We ran r²SCAN on UBe2C2 (P-3m1) and found that its density ρ is 9.02 g/cc, its decomposition energy ΔE_d (compound minus competing phases) is 82 meV per atom, its cohesive energy is 5.85 eV atom⁻¹ and its N(E_F) is 0.48 per eV per atom.